First-principles data

At the PBEsol level, C(N) (next to 6 Nb) in Nb3VN4 (P-6m2) (6.25% C) shows a density of states within about 0.4 eV of the Fermi level of 0.316 states/eV per atom.
According to HSE06@PBE, a (1 0 0)-oriented In2GaP3 surface (I-4m2) (4.0 Å film) has an ionization energy of 5.8 eV.